[DFT (LDA)] MnFeS3 (space group P21/m): density of states within about 0.2 eV of the Fermi level = 0.819 states/eV per atom, spin polarisation near the Fermi level = -25.04 %, largest spin moment on one atom = 2.018 μB
[OFR2] Al4Pt2Ti (space group R-3m): density of states within about 0.2 eV of the Fermi level = 0.527 states/eV per atom, spin polarisation near the Fermi level = 62.87 %, largest spin moment on one atom = 0.655 μB
[DFT (LDA)] Re3Se2Te4 (space group P3m1) (remark: doubtful: it includes the strain energy of another functional's geometry): formation energy = 0.13 eV per atom
[DFT-PBEsol] Ta2WB6 (space group R-3m): density of states within about 0.2 eV of the Fermi level = 0.377 states/eV per atom
[DFT (r2SCAN)] ZnBr3 (space group C2): volume = 32.6 Å³ per atom
[DFT-PBEsol] FeBaO2H (space group P4/mmm): bulk modulus = 124 GPa
[hybrid DFT (HSE06)] GaNa2H5 (space group P4/mmm): formation energy = -0.01 eV per atom
[DFT-PBEsol] SrBiFeZrO6 (space group R3) (remark: not the ground state): elastic constant C44 = 54.44 GPa, largest spin moment on one atom = 3.886 μB, Poisson's ratio (Hill average) = 0.309, longitudinal speed of sound in a polycrystal = 5.470 km/s, transverse speed of sound in a polycrystal = 2.875 km/s, elastic Debye temperature = 406.0 K
[v2-sregTM] CuRu9Fe2 (space group P4/mmm), -1.5% biaxial strain in the (001) plane: density of states within about 0.4 eV of the Fermi level = 1.075 states/eV per atom, spin polarisation near the Fermi level = -3.87 %, largest spin moment on one atom = 1.595 μB
[DFT (LDA)] AgLiNaF6 (space group P-31c) (remark: doubtful: it includes the strain energy of another functional's geometry): formation energy = -1.95 eV per atom
[rVV10] C6H12S2 (space group P-1), at 1 GPa: volume = 9.1 Å³ per atom
[r²SCAN+D3(BJ)] IrAsO2F6 (space group Cmmm): largest spin moment on one atom = 1.270 μB
[hybrid DFT (HSE06)] CrB-type MnB, -1.6% biaxial strain in the (010) plane: density of states within about 0.2 eV of the Fermi level = 0.277 states/eV per atom, spin polarisation near the Fermi level = -0.62 %, largest spin moment on one atom = 2.548 μB
[DFT (r2SCAN)] Ti5Se4 (space group I4/m), at 2.5 GPa: density of states within about 0.2 eV of the Fermi level = 0.686 states/eV per atom
[hybrid DFT (HSE06)] Bi2CdO6 (space group P-31m): computed smallest direct gap = 1.515 eV
[DFT-PBEsol] La3FeAl2O9 (space group Cmmm), +1.6% uniaxial strain along [010] (remark: doubtful): volume = 10.8 Å³ per atom